DFT results

According to r²SCAN, tetragonal Ba2YO4(0 0 1) surface in No. 139 has a γ_surf of 0.33 J m⁻².
According to r²SCAN, Zr3BeB5 in P2/m has a shear modulus G of 217 GPa and a modulus of elasticity of 489 GPa.